Computed values

Calculations on Nb₄W₃ intermetallic (No. 166) with DFT (PBEsol) yield a lowest optical phonon frequency at Γ (imaginary shown as negative) of 127.5 cm⁻¹. With DFT (PBEsol), we obtain for the francium cadmium phosphide FrCdP (No. 129) a lowest optical phonon frequency at Γ (imaginary shown as negative) of 44.08 cm⁻¹. With DFT (r2SCAN), we obtain for CoAu5In4 (Cm) a lowest optical phonon frequency at Γ (imaginary shown as negative) of 16.54 cm⁻¹. Calculations on CdZn₄SeTe₄ (No. 160) with Stillinger-Weber (force field) yield a lowest optical phonon frequency at Γ (imaginary shown as negative) of 34.49 cm⁻¹. With DFT (PBEsol), we obtain for CoPd₂Ni₅ intermetallic (No. 71) a lowest optical phonon frequency at Γ (imaginary shown as negative) of 92.88 cm⁻¹. Calculations on Y6N5F (C2/m) with SevenNet-0 (machine-learned potential) yield a lowest optical phonon frequency at Γ (imaginary shown as negative) of 126.8 cm⁻¹. With DFT (PBEsol), we obtain for Sc₂AuGa₃ intermetallic (No. 156) a lowest optical phonon frequency at Γ (imaginary shown as negative) of 96.13 cm⁻¹. With PET-OMAD-S (machine-learned potential), we obtain for CaTi2WO8 (C2/m) (remark: doubtful: it relaxed to a cell whose proportions differ from the given one's by over 8%) a lowest optical phonon frequency at Γ (imaginary shown as negative) of -50.68 cm⁻¹. With EAM (force field), we obtain for Ta₂MoPd intermetallic (No. 123) a lowest optical phonon frequency at Γ (imaginary shown as negative) of 102.0 cm⁻¹. Calculations on the magnesium zinc selenide Mg₄ZnSe₅ (No. 119) with PET-OMat-S (machine-learned potential) yield a lowest optical phonon frequency at Γ (imaginary shown as negative) of 46.31 cm⁻¹. Calculations on Ca3Ga4Si2 (C2/m) with DFT (PBEsol) yield a lowest optical phonon frequency at Γ (imaginary shown as negative) of 43.83 cm⁻¹. With EAM (force field), we obtain for AgCu₂Al intermetallic (No. 59) a lowest optical phonon frequency at Γ (imaginary shown as negative) of 86.31 cm⁻¹. Calculations on VCr₂Mn intermetallic (No. 139) with DFT (PBEsol) yield a lowest optical phonon frequency at Γ (imaginary shown as negative) of 169.0 cm⁻¹. With DFT (r2SCAN), we obtain for AgBi2F8 (C2/m) a lowest optical phonon frequency at Γ (imaginary shown as negative) of 38.92 cm⁻¹. With rev-vdW-DF2, we obtain for the hafnium titanium telluride Hf₃TiTe₈ (No. 166) a lowest optical phonon frequency at Γ (imaginary shown as negative) of 26.52 cm⁻¹. With DFT (PBEsol), we obtain for ScZr8 (I4/mmm) a lowest optical phonon frequency at Γ (imaginary shown as negative) of 71.01 cm⁻¹. With DFT (PBEsol), we obtain for Pt₂NiCu₃ intermetallic (No. 141) a lowest optical phonon frequency at Γ (imaginary shown as negative) of 68.48 cm⁻¹. With PET-MAD-S 1.6 (machine-learned potential), we obtain for Y₄C₂Te (No. 166) a lowest optical phonon frequency at Γ (imaginary shown as negative) of 56.27 cm⁻¹. Calculations on NbAu₂Ag intermetallic (No. 123) with PET-OMat-S (machine-learned potential) yield a lowest optical phonon frequency at Γ (imaginary shown as negative) of 71.76 cm⁻¹. With DFT (PBEsol), we obtain for TaAsTe (No. 71) a lowest optical phonon frequency at Γ (imaginary shown as negative) of 71.84 cm⁻¹. Calculations on the cadmium tin selenide CdSn₃Se₄ (No. 123) with DFT (PBEsol) yield a lowest optical phonon frequency at Γ (imaginary shown as negative) of 21.62 cm⁻¹. Calculations on the titanium vanadium germanide Ti₂VGe₂ (No. 127) with DFT (PBEsol) yield a lowest optical phonon frequency at Γ (imaginary shown as negative) of 129.8 cm⁻¹. With PET-OMat-S (machine-learned potential), we obtain for Y6FeSn2 (P-62m) a lowest optical phonon frequency at Γ (imaginary shown as negative) of 76.37 cm⁻¹. With DFT (PBEsol), we obtain for Mg₄IrPtIn₂ intermetallic (No. 187) a lowest optical phonon frequency at Γ (imaginary shown as negative) of 52.91 cm⁻¹.